DFT results

beta-trisilicon tetranitride, substitutional Bi impurity at the Si site, spin state with total moment 1 μB for defect charge -2 and 0 μB for defect charge -3
functional: r²SCAN
remark: it has rearranged away from the named sites; one vibration describes it poorly; such values missed their lab check
Huang Rhys factor (charge -2, from the geometry of charge -3): 32
effective phonon energy (charge -2, along the -2/-3 configuration coordinate): 39 meV
Huang Rhys factor (charge -3, from the geometry of charge -2): 19
effective phonon energy (charge -3, along the -2/-3 configuration coordinate): 39 meV
emission width at 0 K (hole capture at charge -3): 0.47 eV

4H-SiC in P63mc, Sn on Si's site next to a vacancy of Si, in the lowest form on its migration path
functional: PBEsol
remark: a rival form or path lies close; the supercell may bias an open shell's anisotropy; not checked against measurements
lowest principal value of the elastic dipole (positive if it expands the crystal) (charge 0): -16.6 eV
middle principal value of the elastic dipole (positive if it expands the crystal) (charge 0): 0.3 eV
highest principal value of the elastic dipole (positive if it expands the crystal) (charge 0): 10.5 eV

clean W(110), ordered monolayer of the sulfonic acid C12H26O3S (R-SO3H → RSO3* + ½ H2, R = dodecyl), areal density 4.04 nm⁻², 2-molecule supercell
functional: BEEF-vdW on rev-vdW-DF2 geometries
remark: this kind of calculation missed its lab check; such changes were mostly too negative
change in work function on coating: -3.15 eV

clean α-Al2O3(0001) surface, band of the Al-N stretch of N bonded to Al and two C (mixed with the motion of the slab's own bonds; one mode per cell) at the reacting site after the step SiMe3(NMe2) → SiMe3* + NMe2*, supercell cross-section 1.4 nm²
functional: rev-vdW-DF2
remark: the product may have lower forms
mean length of the stretching bonds: 1.829 Å

gas-phase dissociation SiMe3Et → SiMe3 + C2H5
functional: CCSD(T)//ωB97X-D3(BJ)
remark: not checked against measurements
bond dissociation energy at 0 K: 3.78 eV

aqueous-phase reaction of H2O with the hydrogen-terminated Si10 cage that cleaves the Si(OH)2-Si bond at an edge site representing the (100) surface, neat H₂O, direct path not via an adduct, 3 added explicit H₂O
functional: r²SCAN-D4/SMD//B3LYP-D4
remark: this method missed its lab check; the change with temperature is unreliable
log10 of the Eyring rate per bond in s⁻¹ (80 °C, in pure water): 2.8
log10 of the Eyring rate per bond in s⁻¹ (160 °C, in pure water): 3.1

w-aluminium nitride, substitutional C impurity at the N site, charge +2, spin 1/2, about Cs symmetry, nucleus: N with 1 C at 1.59 Å and 3 Al at 1.81 to 2.01 Å, 1.59 Å from the atom with the most spin
functional: r²SCAN on HSE06 geometries
remark: this charge is never the stable one; the ground state is unsure; in a test radical the isotropic part was over 25% off the all-electron value
isotropic ¹⁴N hyperfine coupling a: 6.88 MHz
axial ¹⁴N hyperfine coupling b (A∥ = a + 2b): 5.26 MHz

the transition state of the gas-phase silylation Si(OCH3)4 + Si2H6 → CH3OSi(OCH3)(SiH3)OCH3 + SiH3OCH3, singlet path
functional: ωB97X-D3(BJ)
Si-O distance (breaking bond): 1.76 Å
Si-O Mayer bond order (breaking bond): 0.74
Si-Si distance (breaking bond): 2.61 Å
Si-Si Mayer bond order (breaking bond): 0.61
Si-Si distance (forming bond): 2.72 Å
Si-Si Mayer bond order (forming bond): 0.40

SiHI3* → SiI3* + H* on Ni/Si-terminated NiSi(111)
functional: RPBE//rev-vdW-DF2
remark: further bonds break past the saddle; the reactant is unbound in this method, so this means little
activation barrier from the adsorbed reactant: 0.19 eV

(110) surface of molybdenum carrying 8.0 F per nm² on the terrace, etch step *MoF4 + *F → MoF5(g) (the Mo is an adatom, and takes F from the terrace), 1.12 nm^2 surface supercell
functional: rev-vdW-DF2//r²SCAN+rVV10
remark: not checked against measurements; its electronic state is in doubt; the product is barely a minimum
reaction energy (to the adsorbed products, before desorption): 0.57 eV

m-zirconium oxide, O-site vacancy, on O bonded to 4 Zr at 2.21 Å on average, magnetization 0 μB per cell at charge 0 and 1 μB per cell at charge -1
functional: HSE06
remark: the host also self-traps holes; such values missed their lab check
emission width at 0 K (hole capture at charge -1): 0.48 eV

α-quartz SiO2(0001) with 9.7 geminal silanols per nm², then modified (OH replaced by F: 6.3 per nm²), recoil ejection of SiF2 from the surface, whole SiF2 group kicked along the outward surface normal, 2 Si–O bonds to the surface, group's Si atom 1.28 Å below the topmost atom, 1.44 nm² cell, 0 K
functional: RPBE on r²SCAN geometries
remark: not checked against measurements
frozen-atom removal energy (to take neutral SiF2 far away with every atom frozen): 9.24 eV

the gas-phase reaction Sn(NH2)(NMe2)3 → Sn(NMe2)3 + NH2
functional: PBE0-D3(BJ)
Sn-N distance to the leaving ligand in the reactant: 2.030 Å
total Wiberg-Mayer bond order to the leaving ligand: 0.82
relaxed force constant of the bond that breaks: 256 N/m
Bader charge on the leaving ligand in the reactant: -0.53 e
electronic dissociation energy to unrelaxed fragments: 323 kJ/mol

gas-phase dissociative electron attachment e⁻ + GeH2Et2 → GeH2Et⁻ + C2H5
functional: PBE0-D3(BJ)//ωB97X-D3(BJ)
remark: not checked against measurements
thermochemical threshold energy at 0 K: 1.68 eV

bare, unpassivated (100) TiN, O atom (bonded to C, and to Ti of the surface; O-C 1.22 Å, O-surface Ti 2.14 Å; one of 2 alike) of intact adsorbed tricarbonyl(2,3-dimethylbutadiene)ruthenium, adsorption density 0.86 nm⁻²
functional: r²SCAN+rVV10
height above the adsorbate-free surface's top heavy atom: 2.1 Å

SiH3 adsorbate on the clean (0001) surface of ruthenium, non-dissociative adsorption, θ = 0.99 nm⁻²
functional: r²SCAN+rVV10
remark: this method missed its lab check; at best metastable, as a reacted form is lower in r2SCAN+rVV10
adsorption energy (negative if bound): -3.75 eV

gaseous CoOF⁺, quartet, cation of: fluorooxocobalt
functional: ωB97M-V//ωB97X-D3(BJ)
remark: the doublet is spin-contaminated, so the true gap may differ much; a ground state's spin is unsure; spin-contaminated
electronic energy of the doublet relative to the quartet: 0.05 eV

V_O centre in the near-interface region of the Al2O3/4H-SiC(0001) system, amorphous Al2O3 on 4H-SiC(000-1) (C face), interface no. 2, 1.8 Å from the interface into the Al2O3, site with 3 Al nearest neighbours
functional: HISS
remark: one site in one model; the same calculation in HSE06 missed its lab check
transition level above valence band of 4H-SiC (+1/0): 1.69 eV

hafnium zirconate in Pc, Hf-site vacancy, polar orthorhombic phase, Hf and Zr in alternate (001) planes, charge -4, atom: Hf with 7 O at 2.05 to 2.23 Å, 3.5 Å from the defect
functional: r²SCAN
Bader charge of Hf (ground state): 2.64 e
change in the Bader charge of Hf (from the perfect crystal): -0.02 e

gas-phase reaction AlMe2(NEt2) → AlMe(NEt2) + Me
functional: a collision-limit estimate on r²SCAN-D4//PBE0-D3(BJ)
remark: not checked against measurements
log10 of an upper bound on the high-pressure rate constant in s⁻¹ (200 °C): -17.1
log10 of an upper bound on the high-pressure rate constant in s⁻¹ (300 °C): -10.9
log10 of an upper bound on the high-pressure rate constant in s⁻¹ (400 °C): -6.5

YAu2 in I4/mmm, r2SCAN structure
functional: LAK
product ρλ of resistivity and mean free path (constant mean free path, along a): 17.3 ×10⁻¹⁶ Ω m²
product ρλ of resistivity and mean free path (constant mean free path, along c): 13.1 ×10⁻¹⁶ Ω m²
product ρλ of resistivity and mean free path (constant mean free path, from the conductivity's mean over directions): 15.6 ×10⁻¹⁶ Ω m²

amorphous phase of In-Ga-Zn-O with 3:1:1 cation stoichiometry, O atom (bonded to 2 In, 1 Ga and 1 Zn; 3.49 Å from the defect) at an O vacancy holding two H (charge +2; as one H on metal and a hydroxyl; the missing O was bonded to 3 In; nearest metals In at 1.8 Å, In at 2.5 Å, In at 2.7 Å, Zn at 3.3 Å and In at 3.5 Å)
functional: r²SCAN
remark: not checked against measurements; a learned potential made the glass; without the cell's charged background, about 0.2 eV higher per unit of positive charge; with the core hole its sign may differ
initial-state O 1s binding-energy shift (relative to its element's mean in the defect-free film): -0.22 eV
initial-state O 1s binding-energy shift (relative to the same atom without the defect): -0.17 eV

tungsten monocarbide in P-6m2, Cl randomly substituted for C, C-site fraction 6%, overall site fraction 2.9/100, no phonons, direction-averaged
functional: LDA + Kubo-Greenwood on PBEsol geometries
remark: not checked against measurements; over 15% unsure, as the sampled cells differ; the extrapolation to zero broadening is over 20% unsure; the cells have too few levels near the Fermi level for a sure extrapolation
residual resistivity: 59.6 μΩ cm
residual resistivity per defect concentration: 20 μΩ cm per % of sites

H-saturated Si(100)-2×1 (two H per dimer, one on each Si), gain peak (mostly the rock of CH3 bonded to O) in the infrared difference spectrum (after less before, reacting groups only, field normal to the surface, 20 cm-1 line width) of the step Si-H* + Si(nPr)(OMe)3 → Si-Si(nPr)(OMe)2* + MeOH, supercell cross-section 1.2 nm²
functional: r²SCAN+rVV10
remark: not checked against measurements; this method's intensities are noisy on Si and Ge, and weak ones by twofold or more; the product may have lower forms
infrared intensity gained (per cell, as that of one line of the same height): 2.1 km/mol

perovskite compound SrZrO3, P21/m phase, (001) film, biaxial strain of -1%, a ≤ b in pseudocubic notation
functional: PBEsol on r²SCAN+rVV10 geometries
remark: not checked against measurements
mean Born effective charge of Sr along a: 2.50 e
mean Born effective charge of Sr along b: 2.44 e
mean Born effective charge of Sr along c: 2.54 e
mean Born effective charge of Zr along a: 5.97 e
mean Born effective charge of Zr along b: 5.97 e
mean Born effective charge of Zr along c: 5.87 e

underdense amorphous InGaZnO4 of density 5.24 g/cm³, In atom (bonded to 6 O; 3.83 Å from the defect) at an O vacancy (charge +2; the missing O was bonded to 1 In, 1 Ga and 2 Zn; nearest metals In at 2.3 Å, Zn at 2.4 Å, Zn at 2.5 Å, Ga at 2.8 Å and Zn at 3.4 Å)
functional: HSE06 on r²SCAN geometries
remark: such values missed their lab check, which had only other elements; a learned potential made the glass
quadrupole coupling C_Q of ¹¹⁵In: -302 MHz

second transition state in the aqueous cleavage of the Si-O bond of SiH(OH)2-OSiH3 (a cluster model of hydrogen silsesquioxane) by water, 3 further explicit waters, in pure water, associative path; at this point: Si-O breaks and H transfer
functional: B3LYP-D4/C-PCM
Si-O distance (bond to the leaving group): 1.904 Å
magnitude of the imaginary frequency: 559 cm-1

wurtzite AlN doped with 8.33% B on the cation sites, (0001) film, equibiaxial strain +1%, one SQS realization, cell contents Al44B4N48
functional: r²SCAN
remark: not checked against measurements
longitudinal sound speed along c at open circuit: 11.04 km/s

substitutional C on the Ta site 0.6 Å below the N-terminated ε-TaN(10-11) surface, C shifts off the site during geometry optimization
functional: rev-vdW-DF2
height of C above the clean surface's top atoms: -0.16 Å
displacement of C from the lattice site: 1.35 Å
distance from C to the nearest N: 1.26 Å
Bader charge of C: 0.23 e
largest displacement of a host atom: 0.40 Å

Si(001)–SiO2 interface, O atom (bonded to 2 Si at 1.63 Å with an angle of 128°; 3.4 Å from the defect's centre; 4.7 Å into the amorphous SiO2 from the interface) at a Si dangling bond (backed by three O) (charge 0; spin moment 1 μB; 3.1 Å into the amorphous SiO2 from the interface) in a stack
functional: HSE06 ΔSCF
remark: atoms' shifts narrowly missed their lab check; one small model of the interface; the mean of any spin-split line
core-level O 1s binding-energy shift (relative to the mean line inside the amorphous SiO2 without the defect): 0.00 eV

zincblende gallium(III) phosphide, substitutional La impurity at the Ga site, neutral charge state
functional: HSE06
remark: from a small supercell, whose images affect the defect strongly
on-site force constant of La (in any direction): 10.0 eV/Å²

gaseous GeH2(CF3)⁻, singlet, anion of: dihydrido(trifluoromethyl)germanium
functional: ωB97X-D3(BJ)
zero-point energy: 0.726 eV
lowest harmonic wavenumber: 141 cm-1
highest harmonic wavenumber: 1866 cm-1